Computed values

Crystal; Symmetry; Case; Functional; Result
GeSiCSn; R3m; +2% uniaxial deformation along [0001], cell otherwise fixed; LDA; "DOS near E_F (about ±0.2 eV) 0.045 states/eV per atom; E(ε) − E(0) 5.213 meV/atom; uniaxial stress (tension positive) 4.584 GPa"
CoPt2Ni; Cm; -1.5% uniaxial strain along [100]; r2SCAN+rVV10; "DOS near E_F (about ±0.2 eV) 0.896 states/eV per atom; average Fermi velocity 3.400 10⁵ m/s; spin polarisation near the Fermi level -66.04 %; max. atomic spin moment m_s 2.080 μB"
MoWO2S2; P-6m2; (0001) in-plane biaxial strain of +2%, no out-of-plane cell relaxation; PBE; DOS near E_F (about ±0.2 eV) 0.138 states/eV per atom
MoWN2; P-3m1; +2% (10-10) biaxial strain; LAK; "DOS near E_F (about ±0.2 eV) 0.448 states/eV per atom; average Fermi velocity 7.276 10⁵ m/s"